Calculated properties

At the r2SCAN meta-GGA level, Sr₂Sn₂Bi in Cmmm, orthorhombic shows a density of states within about 0.2 eV of the Fermi level of 0.300 states/eV per atom.
According to DFT (PBEsol), a (101)-oriented YV₂Al₄ surface in I4/mmm, tetragonal (t_film = 4.1 Å) has a density of states within about 0.2 eV of the Fermi level of 1.144 states/eV per atom.
According to r2SCAN meta-GGA, Pt₈Sb in I4/mmm, tetragonal has a density of states within about 0.2 eV of the Fermi level of 0.990 states/eV per atom.
According to DFT-LDA, the (100) surface of Ta6WC7 in C2/m (9.8 Å film) has a density of states within about 0.2 eV of the Fermi level of 0.408 states/eV per atom.
According to DFT (PBEsol), a (100)-oriented HfAgZn surface in P4/nmm, tetragonal (t_film = 7.8 Å) has a density of states within about 0.2 eV of the Fermi level of 0.839 states/eV per atom.
At the HSE06 hybrid DFT level, a (112̄0)-oriented NiSiP₂ surface in P3m1, trigonal (t_film = 8.6 Å) shows a density of states within about 0.2 eV of the Fermi level of 0.226 states/eV per atom.
According to DFT (PBEsol), a (101)-oriented Ta₃Mo₂Fe surface in P4/mmm, tetragonal (t_film = 9.0 Å) has a density of states within about 0.2 eV of the Fermi level of 0.831 states/eV per atom, a spin polarisation near the Fermi level of -0.10 % and a largest spin moment on one atom of 0.638 μB.
According to BEEF-vdW, ScIn2Se4 in R-3m has a density of states within about 0.2 eV of the Fermi level of 0.614 states/eV per atom.
According to r2SCAN meta-GGA, a (001)-oriented NiAuSn₂ surface in Pmmn, orthorhombic (t_film = 9.0 Å) has a density of states within about 0.2 eV of the Fermi level of 0.582 states/eV per atom.
At the DFT (PBEsol) level, the (110) surface of ScIrCoSn in F-43m (4.4 Å film) (remark: doubtful) shows a density of states within about 0.2 eV of the Fermi level of 0.492 states/eV per atom.
According to HSE06 hybrid DFT, a (001)-oriented Ti₅Ru₆Sb surface in Immm, orthorhombic (t_film = 6.5 Å) has a density of states within about 0.2 eV of the Fermi level of 0.519 states/eV per atom.
According to r2SCAN-L, a (101̄0)-oriented YScPd surface in P6̄2m, hexagonal (t_film = 18.3 Å) has a density of states within about 0.2 eV of the Fermi level of 1.246 states/eV per atom.
According to BEEF-vdW, a (101̄0)-oriented Zr₆ZnSb₂ surface in P6̄2m, hexagonal (t_film = 6.6 Å) has a density of states within about 0.2 eV of the Fermi level of 1.479 states/eV per atom.
According to DFT (PBEsol), the (11-20) surface of VTlF2 in R-3m (9.8 Å film) has a density of states within about 0.2 eV of the Fermi level of 0.426 states/eV per atom, a spin polarisation near the Fermi level of 59.95 % and a largest spin moment on one atom of 2.333 μB.
At the r2SCAN meta-GGA level, a (112̄0)-oriented Ca₄La surface in R3̄m, rhombohedral (t_film = 7.6 Å) shows a density of states within about 0.2 eV of the Fermi level of 1.228 states/eV per atom.
At the DFT (PBEsol) level, a (100)-oriented Sc₂HfGe₂ surface in P4/mbm, tetragonal (t_film = 3.6 Å) shows a density of states within about 0.2 eV of the Fermi level of 1.445 states/eV per atom.